HSE06 predicts that a Ge dangling bond with three O back-bonds plus an added F atom near the interface between GeO₂ and Ge(001) (at a depth of 3.6 Å in amorphous GeO₂ from interface 2) (remark: one site in one model; a nearby site is lower; a lower state of another sort isn't counted; the site was built around H, so may be tight; a lower structure may be missing; not checked against measurements) has a binding energy of F relative to an interstitial F 4.5 Å into the amorphous GeO₂, E_F at midgap of Ge (positive = bound) of 2.17 eV.